Task: estimate the PBE result for Sc₂AlGaO₆ in Cm, No. 8.
Answer: average bond length from Al to its 4 closest atoms 1.949 Å and average bond length from Ga to its 4 closest atoms 1.901 Å